According to r2SCAN+rVV10, Sn3TeS5 (space group P31m) has an atomic volume of 25 Å^3/atom.

At the r²SCAN level, Ca3YO4 (space group I4/mmm) shows an enthalpy of formation of -3.1 eV/atom.

According to r²SCAN, IrTe5 (space group P-3m1) has an energy width of the hyperbolic regime of 0.00 eV, a chroma √(a*² + b*²) of 4, a lightness index L* of 87, a red–green coordinate a* of -1, a colour coordinate b* of 4 and a minimum plasma energy over polarizations of 3.66 eV.

According to r2SCAN+rVV10, WB2S4 (space group P63/mmc) has an enthalpy of formation of -0.7 eV/atom.